{"formula": "amorphous Zn66W20Ge14 oxide", "xc": "r²SCAN+rVV10", "remark": "a learned potential made the glass", "density [g/cm³]": 5.762, "Young's modulus [GPa]": 67.7, "mean coordination of the cations": 4.47, "mean bond length [Å]": 1.924, "formation energy [eV/atom]": -1.83}
{"formula": "amorphous silicon aluminum yttrium oxynitride (Si0.545Al0.405Y0.05O0.886N0.591)", "xc": "a learned potential", "density [g/cm³]": 2.967, "number density [atoms/nm³]": 83.34, "mean coordination of the cations": 4.24}